{"compound": "CHF3 adsorbed on aminated monoclinic HfO2(001), with 3.8 bridging NH2 and 3.8 bridging OH per nm²", "system": "coverage 0.95 per nm², intact", "method": "r2SCAN+rVV10", "remark": "the surface is metastable, as it has a lower form", "shortest F-Hf bond length between adsorbate and surface [angstrom]": 2.84, "largest Δd(C-F) on adsorption [angstrom]": 0.026, "largest Δd(C-H) on adsorption [angstrom]": 0.001}